First-principles data

With r²SCAN, we obtain for bulk Ge (Fd-3m) containing Si_Ge defects at a site fraction of 0.781% (3.4×10²⁰ cm⁻³) (periodic array of neutral dopants, at the undoped r2SCAN lattice, site symmetry -43m) (remark: not checked against measurements) a mean NN distance dNN of Si of 2.419 Å, a Si off-center displacement of 0.00 Å and a mean nearest-neighbour distance at the substitution site in the pristine host of 2.458 Å.
Calculations on Si-doped ZnO (P63mc, 6.25% of Zn sites substituted, 2.6×10²¹ cm⁻³) (periodic array of neutral dopants, at the undoped r2SCAN lattice, site symmetry 3m) with r²SCAN (remark: not checked against measurements) yield a mean NN distance dNN of Si of 1.654 Å, a minimum nearest-neighbor bond length d_min of Si of 1.652 Å, a largest first-shell Si–neighbor separation of 1.662 Å, a Si off-center displacement of 0.04 Å and a mean nearest-neighbour distance at the substitution site in the pristine host of 1.973 Å.